DFT results

Calculations on monoclinic Pb2Mg2As2O8ClF (space group C2) with SevenNet-l3i5 (machine-learned potential) (remark: doubtful: the cell and its end members may not have kept one structure) yield a formation energy referenced to the C2/c phases of PbMgAsO4F and PbMgAsO4Cl of 8.075 meV atom⁻¹.